Computed values

When SrCrF4 [I4/mcm] is calculated with r2SCAN+rVV10, the density is 4.14 g/cm3, the energy relative to the most stable decomposition products is 24 meV per atom and the cohesive energy Ec is 5.05 eV/atom. As measured, SrCrF4 (I-4c2) has a density of 4.11 g/cm³ (direct density measurement).